Calculated properties

When the gas-phase abstraction by H from Al(CH3CH(CH3)O)(CH3)2, giving Al(CH3C(CH3)O)(CH3)2 + H2 is calculated with ωB97X-D3(BJ), the reacting C-H bond length in reactant 1 is 1.11 Å, the Mayer bond order in reactant 1 of the C–H bond involved in the reaction is 0.92, the Hirshfeld charge of Al in the first reactant is 0.61 e and the Hirshfeld charge q(C) at the first reactant's reaction site is 0.03 e.
When the reactant complex of the gas-phase abstraction Rh(Me-amd)(CO)2 + F → Rh(CH3NC(CH2)NCH3)(CO)2 + HF (doublet; Me-amd: N,N'-dimethylacetamidinate) is calculated with ωB97X-D3(BJ), the distance between the C and H atoms whose bond is broken in the reaction is 1.10 Å, the Mayer bond order of the C–H bond broken in the reaction is 0.93, the r_F–H (bond formed during the reaction) is 2.99 Å and the Mayer bond order of the F–H bond formed in the reaction is 0.00.
When the gas-phase abstraction pathway from W(CH3)6 + NH2 to W(CH2)(CH3)5 + NH3 is calculated with ωB97X-D3(BJ), the reacting C-H bond length in reactant 1 is 1.10 Å, the Mayer bond order in reactant 1 of the C–H bond involved in the reaction is 0.94, the Hirshfeld charge of W in the first reactant is 0.64 e and the Hirshfeld charge q(C) at the first reactant's reaction site is -0.24 e.
When the gas-phase abstraction pathway from Nb(CH3O)5 + NH2 to Nb(CH3O)4(HCHO) + NH3 is calculated with ωB97X-D3(BJ), the reacting C-H bond length in reactant 1 is 1.10 Å, the Mayer bond order in reactant 1 of the C–H bond involved in the reaction is 0.96, the Hirshfeld charge of Nb in the first reactant is 1.00 e and the Hirshfeld charge q(C) at the first reactant's reaction site is -0.03 e.
We ran ωB97X-D3(BJ) on the reactant complex of the gas-phase abstraction Ta((CH3)3CN)(N(CH3)2)3 + CH3 → Ta(CH3C(CH2)(CH3)N)(N(CH3)2)3 + CH4 (doublet) and found that its distance between the C and H atoms whose bond is broken in the reaction is 1.10 Å, its Mayer bond order of the C–H bond broken in the reaction is 0.96, its r_C–H (bond formed during the reaction) is 3.63 Å and its Mayer bond order of the C–H bond formed in the reaction is 0.00.
We ran ωB97X-D3(BJ) on the reactant complex of the gas-phase abstraction Sb(N(CH3)2)3 + OH → Sb(CH3NCH2)(N(CH3)2)2 + H2O (doublet) and found that its distance between the C and H atoms whose bond is broken in the reaction is 1.10 Å, its Mayer bond order of the C–H bond broken in the reaction is 0.95, its r_O–H (bond formed during the reaction) is 2.52 Å and its Mayer bond order of the O–H bond formed in the reaction is 0.00.
We ran ωB97X-D3(BJ) on the gas-phase abstraction pathway from Zn(C2H5)2 + NH2 to Zn(CH3CH)(C2H5) + NH3 and found that its reacting C-H bond length in reactant 1 is 1.11 Å, its Mayer bond order in reactant 1 of the C–H bond involved in the reaction is 0.94, its Hirshfeld charge of Zn in the first reactant is 0.48 e and its Hirshfeld charge q(C) at the first reactant's reaction site is -0.26 e.
When the product complex of the gas-phase abstraction Cu(P(CH3)3)Cp + O → Cu(P(CH2)(CH3)2)Cp + OH (triplet) is calculated with ωB97X-D3(BJ), the distance between the C and H atoms whose bond is broken in the reaction is 4.03 Å, the Mayer bond order of the C–H bond broken in the reaction is 0.00, the r_O–H (bond formed during the reaction) is 0.96 Å and the Mayer bond order of the O–H bond formed in the reaction is 0.97.
When the first-order saddle point for formation of Ga(CH3CH)(C2H5)2 and HF from Ga(C2H5)3 and atomic F via gas-phase abstraction (doublet path) is calculated with ωB97X-D3(BJ), the C-H distance (breaking bond) is 1.47 Å, the Mayer bond order for the C-H bond being cleaved is 0.40, the forming F–H bond length is 1.13 Å and the Mayer's bond order for the nascent fluorine-hydrogen bond is 0.50.
When the gas-phase abstraction Ti(N(CH3)2)3Cp + CH3 → Ti(CH3NCH2)(N(CH3)2)2Cp + CH4 is calculated with ωB97X-D3(BJ), the reacting C-H bond length in reactant 1 is 1.11 Å, the Mayer bond order in reactant 1 of the C–H bond involved in the reaction is 0.95, the Hirshfeld charge of Ti in the first reactant is 0.44 e and the Hirshfeld charge q(C) at the first reactant's reaction site is -0.07 e.
We ran ωB97X-D3(BJ) on the gas-phase oxidative addition IrCl(CO)2 + CH4 → IrH(CH3)Cl(CO)2 and found that its r(C···H) in the product (cleaved bond) is 2.62 Å, its Mayer's bond order for the ruptured carbon-hydrogen bond in the reaction product is 0.02, its r(Ir–C) for the bond formed in the product is 2.09 Å, its product Mayer bond order for the newly created Ir–C bond is 0.88, its r(Ir–H) for the bond formed in the product is 1.53 Å and its product Mayer bond order for the newly created Ir–H bond is 0.94.
When the gas-phase reaction Pt(C5H7O2)2 + NH2 → Pt(CH3C(O)CHC(CH2)O)(C5H7O2) + NH3 (acac: acetylacetonate) is calculated with ωB97X-D3(BJ), the reacting C-H bond length in reactant 1 is 1.10 Å, the Mayer bond order in reactant 1 of the C–H bond involved in the reaction is 0.96, the Hirshfeld charge of Pt in the first reactant is 0.34 e and the Hirshfeld charge q(C) at the first reactant's reaction site is -0.11 e.